First-principles data

According to Stillinger-Weber (force field), Zn12SeSTe10 (space group P1) has a Voigt–Reuss–Hill shear modulus of 24.61 GPa, an aggregate Young's modulus Y (VRH) of 65.36 GPa, a Γ-point frequency of the computational cell's topmost phonon branch of 407.6 cm-1, a formation energy referenced to the C2 phases of Zn$_{6}$SeTe$_{5}$ and Zn$_{6}$STe$_{5}$ of 0.156 meV per atom, an isotropic Poisson ratio (VRH) of 0.328 and a longitudinal sound velocity v$_{l}$ (polycrystalline) of 4.162 km/s.
According to DFT-PBEsol, LiAl5O8 (space group Pmna) has a Voigt–Reuss–Hill shear modulus of 120.3 GPa and an aggregate Young's modulus Y (VRH) of 301.6 GPa.
At the SevenNet-l3i5 (machine-learned potential) level, Cu2GaAlO4 (space group P-3m1) shows a Voigt–Reuss–Hill shear modulus of 64.07 GPa, an aggregate Young's modulus Y (VRH) of 170.1 GPa, a C$_{11}$ of 239.1 GPa, a C$_{12}$ of 80.39 GPa, a C$_{13}$ of 106.0 GPa and a C$_{33}$ of 508.6 GPa.
According to PET-MAD-S 1.6 (machine-learned potential), ordered Mg$_{0.25}$Cd$_{0.75}$O (space group Pm$\bar{3}$m, No. 221) has a Voigt–Reuss–Hill shear modulus of 61.92 GPa, an aggregate Young's modulus Y (VRH) of 163.0 GPa, an isotropic Poisson ratio (VRH) of 0.316, a longitudinal sound velocity v$_{l}$ (polycrystalline) of 5.673 km/s, a transverse wave speed c$_{T}$ in a polycrystalline solid of 2.942 km/s and an elastic Debye temperature θ$_{D}$ of 424.2 K.